diamond cubic Si in Fd-3m, S on Si's site next to Te on Si's site, net spin 1 μB at charge +1 and 0 μB at charge 0
functional: r²SCAN
remark: depends on the cell's size; such values missed their lab check
Franck–Condon shift d_FC in charge state +1, from the geometry of charge state 0: 0.01 eV
Huang–Rhys factor in charge state +1, starting from the geometry of charge state 0: 0.47
effective phonon frequency ħΩ for charge state +1 in the +1/0 configuration coordinate diagram: 19 meV
Franck–Condon shift d_FC in charge state 0, from the geometry of charge state +1: 0.01 eV
Huang–Rhys factor in charge state 0, starting from the geometry of charge state +1: 0.46
effective phonon frequency ħΩ for charge state 0 in the +1/0 configuration coordinate diagram: 19 meV

otherwise bare InN(11-20), reaction C2H5* + H* → C2H6(g) (recombinative desorption) at two bonded surface atoms (In-C2H5 and N-H), 1.40 nm² surface cell
functional: HSE06-D3(BJ)//r2SCAN+rVV10
remark: r2SCAN+rVV10 missed its lab check on barriers
activation energy: 1.89 eV
activation energy of the reverse reaction starting from an intermediate: 1.65 eV

diffusion of the pair of substitutional Cu and a vacancy on Si sites along the coincidence interface of tetragonal MoSi2(110) with Ti-terminated TiN(111), matched at 4:9 surface cells, rotated by 0.1°, TiN strained by 0.9% and 0.6%
functional: GGA-PBEsol
remark: the same calculation in r2SCAN missed its lab check; an idealized interface
defect segregation energy, E_seg, from the MoSi2 bulk to the boundary (negative for attraction): -1.09 eV

hydroxylated α-cristobalite SiO2(101) (single silanols, 4.9 OH/nm²), reaction O-InMe2* + H2O2 → O-InMe(OMe)* + H2O (oxidant's insertion; following O-H* + InMe3 → O-InMe2* + CH4; the grafted In is bonded to one O and one OH of the surface), 1.63 nm² supercell
functional: r2SCAN+rVV10
remark: not checked against measurements; other bonds change too
reaction energy from separated reactants to separated products: -2.79 eV
energy of reaction with all products still adsorbed, relative to the isolated reactants: -3.40 eV
desorption energy of the gas-phase product: 0.61 eV

first intermediate in the aqueous oxidation of the Al-As bond of AlCl2(H2O)-AsH2 (a cluster model of AlAs) by H2O2, 3 further explicit waters, etchant at 1 mol/L, multistep oxidation; at this point: with the bond whole and no new group other than water on the metal
functional: B3LYP-D4/C-PCM
Al(central)–As(leaving) bond length: 2.806 angstrom

V_N–F complex near the Si(001)/Si3N4 interface, distance from interface 1 into the amorphous Si3N4: 3.7 Å
functional: r²SCAN
remark: one site in one model; one charge is only metastable; the same calculation in HSE06 missed its lab check
energy of the +2/0 charge transition level above the valence-band maximum of silicon: -0.11 eV
energy of the +1/0 charge transition level above the valence-band maximum of silicon: -0.83 eV

alpha-Al2O3 in R-3c, N on O's site next to Y on Al's site, charge +1, atom: N with 1 O at 1.57 Å, 3 Al at 1.89 to 1.94 Å and 1 Y at 2.19 Å, part of the defect
functional: r2SCAN ΔSCF
remark: such values missed their lab check
N 1s binding energy minus that of nitrogen substituting for oxygen in charge state -1: 4.70 eV
initial-state N 1s binding-energy shift with respect to the N_O defect with charge -1: 4.92 eV
final-state component of the N 1s CLS (vs. N_O with q = -1): -0.22 eV

anatase TiO2 in I41/amd, substitutional N on the O site, μ_tot(q = +1) = 0 μB, μ_tot(q = 0) = 1 μB, q = +1 in a metastable atomic configuration
functional: r²SCAN
remark: one charge is never the lowest (negative U); a lower electronic state was found; such values missed their lab check
emission bandwidth at 0 K for electron capture by a center of charge +1: 0.52 eV

3C-SiC in F-43m, Fe on Si's site, 3C polytype, charge +1, spin 1/2, about D2d symmetry, nucleus: C with 4 Si at 1.88 to 1.89 Å, 3.62 Å from the atom with the most spin, mean of 4 alike
functional: HSE
remark: the ground state is unsure; may be spin-contaminated
A_iso(¹³C): 1.61 MHz
¹³C anisotropic hyperfine parameter b (A∥ = a + 2b): 0.78 MHz
Voronoi spin population of the atom: 0.001 electrons

clean Mo(110) surface after addition of 7.2 H/nm², recoil ejection of MoH from the surface, MoH with its shared ligands kicked outward normal to the surface, its Mo bonded to 10 surface Mo and 1 surface H atoms, its H atoms making 2 bonds to surface Mo, Mo 1.11 Å under the uppermost atom, 0.84 nm², 0 K
functional: RPBE on r2SCAN geometries
remark: the same calculation in r2SCAN missed its lab check on differences between elements' cohesive energies
frozen-geometry removal energy E_rem of neutral MoH: 8.14 eV

(10-10) LaCl3 surface, reaction La(Me2amd)* + 2 Cl* → La vacancy + LaCl2(Me2amd)(g) (Me2amd = N,N'-dimethylacetamidinate) at a top La atom (originally bonded to 8 Cl), 1.96 nm² surface cell
functional: rev-vdW-DF2//r2SCAN+rVV10
remark: not checked against measurements
desorption energy of the etching product: 4.14 eV

aqueous cleavage of the Ge-Si bond of Ge(OH)2-Si on an edge of a ten-atom cage cut from silicon and capped with H, as on a (100) face, with Si elsewhere (a cluster model of SiGe) by HF, 3 extra explicit H2O, [etchant] = 1 M, associative pathway
functional: LC-ωPBE-D3(BJ)/SMD//B3LYP-D4
remark: this method missed its lab check; no saddle was found, so a constrained structure stands in for it
Gibbs free energy change ΔG on going from the separated reactants to the second TS (Ge–Si scission) at 25 °C: 149.4 kJ/mol

cleavage of the Ge-Ge linkage in Ge(OGeH3)2(GeH3)-GeH3, a cluster model of Ge beneath its native oxide, by aqueous HF2⁻, explicit solvation by 3 extra waters, 1 molar etchant, direct channel, not via an adduct
functional: r2SCAN-D4/SMD//B3LYP-D4
remark: this method missed its lab check; the change with temperature is unreliable; ωB97M-V's barriers for Ge and SiGe are far above those from measured etch rates
decadic logarithm of the Eyring–Polanyi rate per bond in s⁻¹ at 80 °C with etchant at 1 mol dm⁻³: -5.2

H2 adsorbed on the Al-terminated Al3Ti(110) surface pre-covered by 11.4 Cl nm⁻², surface cell area 1.4 nm²
functional: rev-vdW-DF2
remark: the layer has a lower arrangement that the search missed; may include a further rebuilding of the surface; a rough estimate, and no saddle
energy barrier for the molecule to penetrate the adlayer, relative to the gas phase: 1.19 eV

adsorbate-free (111) surface of CoSi2 with Si/Co/Si as its top three atomic layers, C atom (bonded to 3 H and N; C-N 1.49 Å; one of 8 alike) of intact adsorbed Ta(NMe2)5, surface coverage 0.91 nm⁻²
functional: r2SCAN ΔSCF on r2SCAN+rVV10 geometries
remark: not checked against measurements; at best metastable, as a reacted form is lower
C 1s BE shift (adsorbate-free surface WF added, ref. C bonded to 3 H and N in PDMAT gas): -0.15 eV

gaseous Mn(OH)(hfac), name: (hexafluoroacetylacetonato)(hydroxo)manganese
functional: ωB97M-V without VV10//ωB97X-D3(BJ)
remark: not checked against measurements
mean static electronic polarisability: 15.5 Å³